reaction CH3C(O)CHCHCHC* + O* → CH3C(O)CHCCHC* + OH* on the Ru(0001) surface by harmonic transition-state theory on optB88-vdW//rev-vdW-DF2 (remark: the same calculation in rev-vdW-DF2 missed its lab check on barriers) => base-10 logarithm of the per-site forward rate constant in s⁻¹ at 200 °C and unit coverages -2.9, base-10 logarithm of the per-site forward rate constant in s⁻¹ at 300 °C and unit coverages -0.1, base-10 logarithm of the per-site forward rate constant in s⁻¹ at 400 °C and unit coverages 1.9, common logarithm of the rate constant of the back reaction in s⁻¹ per site, at 300 °C and unit coverages 3.3
reaction Mo(N(CH3)2)2* + O* → Mo(CH3NCH2)(N(CH3)2)* + OH* on Mo(111) by harmonic transition-state theory on RPBE//rev-vdW-DF2 => base-10 logarithm of the per-site forward rate constant in s⁻¹ at 200 °C and unit coverages 5.2, base-10 logarithm of the per-site forward rate constant in s⁻¹ at 300 °C and unit coverages 6.5, base-10 logarithm of the per-site forward rate constant in s⁻¹ at 400 °C and unit coverages 7.5, common logarithm of the rate constant of the back reaction in s⁻¹ per site, at 300 °C and unit coverages 9.3
reaction RhCp(CO)2* + O* → Rh(cyclo[CCHCHCHCH])(CO)2* + OH* on Rh(111) precovered with 10.2 O per nm², slab area 1.57 × 10⁻¹⁴ cm² per cell by harmonic transition-state theory on optB88-vdW//rev-vdW-DF2 (remark: the same calculation in rev-vdW-DF2 missed its lab check on clean surfaces' barriers; may be too fast, as any rise to the separated fragments isn't counted) => base-10 logarithm of the per-site forward rate constant in s⁻¹ at 200 °C and unit coverages -6.9, base-10 logarithm of the per-site forward rate constant in s⁻¹ at 300 °C and unit coverages -3.4, base-10 logarithm of the per-site forward rate constant in s⁻¹ at 400 °C and unit coverages -1.0
the reaction Ir(EtCp)(cod)* → Ir(cyclo[CCH2CH2CHCHCH2CH2CH])(EtCp)* + H* on Ir(111) precovered with 7.4 O per nm², 1.61 nm² cell, cod: 1,5-cyclooctadiene by harmonic transition-state theory on r²SCAN+rVV10//rev-vdW-DF2 (remark: the same calculation in rev-vdW-DF2 missed its lab check on clean surfaces' barriers; includes a transfer of charge that depends on the cell, and is probably overstated; may be too fast, as any rise to the separated fragments isn't counted) => log10 of the forward rate constant in s⁻¹ at 200 °C 2.8, log10 of the forward rate constant in s⁻¹ at 300 °C 4.6, log10 of the forward rate constant in s⁻¹ at 400 °C 5.9
H transfer from adsorbed CH3CH(CH2)O to the Si/Ti-terminated C54-TiSi2(131) surface (unit cell with a < b < c) to give CH3CH(CH)O* and H* by harmonic transition-state theory on optB88-vdW//rev-vdW-DF2 (remark: the same calculation in rev-vdW-DF2 missed its lab check on barriers) => log10 of the forward rate constant in s⁻¹ at 200 °C 4.2, log10 of the forward rate constant in s⁻¹ at 300 °C 5.7, log10 of the forward rate constant in s⁻¹ at 400 °C 6.8, common logarithm of the rate constant of the back reaction in s⁻¹ per site, at 300 °C and unit coverages 7.9
cyclo[CCHCHCHCH](ad) → CHCHCHCHC(ad) on PtSi(011) (Si-terminated, axes b < a < c) by harmonic transition-state theory on optB88-vdW//rev-vdW-DF2 (remark: the same calculation in rev-vdW-DF2 missed its lab check on barriers) => log10 of the forward rate constant in s⁻¹ at 200 °C -7.6, log10 of the forward rate constant in s⁻¹ at 300 °C -3.9, log10 of the forward rate constant in s⁻¹ at 400 °C -1.3